DFT results

We ran r2SCAN+rVV10 on a free-standing (100) film of 4 cation layers cut from non-polar orthorhombic (Pbcn) Hf0.5Zr0.5O2 (indexed on a 4.9 × 5.7 × 5.2 Å cell, Hf and Zr in alternate planes, bare) (remark: not checked against measurements; it may have no barrier to the lower form; only metastable) and found that its surface energy σ (mean of both faces) is 2.25 J/m^2, its relative energy ΔE referenced to monoclinic P21/c bulk is 1174.1 meV per cation, its E − E_min (E_min: lowest energy found for this film) is 114 meV per cation and its absolute difference in E_vac between the top and bottom surfaces is 0.00 eV.
When a free-standing slab model of the anatase (I41/amd) TiO2 (100) surface containing 8 cation layers (2 O per face swapped for 2 Cl each, both faces, 2×1 cell of area 72 Å²) is calculated with one-shot HSE06 on r2SCAN+rVV10 orbitals and geometries (remark: not checked against measurements), the surface energy σ (mean of both faces, relative to the crystal and free HCl and H2O at 0 K) is 0.25 J/m^2, the reaction energy relative to the bare film per O replaced by 2 Cl, consuming HCl and releasing H2O (negative if favorable) is -0.989 eV and the ionisation potential shift relative to the clean slab (measured from the bulk valence band maximum, averaged over the two faces) is 1.40 eV.
We ran LDA on rescaled PBEsol geometries on an Ir(430) slab in Fm-3m (unreconstructed (110) vicinal) (remark: not checked against measurements) and found that its surface energy σ is 3.60 J/m^2.
We ran r2SCAN+rVV10 on a t-HfO2 (100) slab in vacuum (P42/nmc, 8 cation layers) (hkl in the 3.6 × 3.6 × 5.2 Å cell setting, NH-for-O substitution at 1 per 37 Å² on each face) (remark: not checked against measurements; it may have no barrier to the lower form; only metastable) and found that its surface energy σ (mean of both faces, relative to the crystal and free NH3 and H2O at 0 K) is 2.37 J/m^2 and its E − E_min (E_min: lowest energy found for this film) is 59 meV per cation.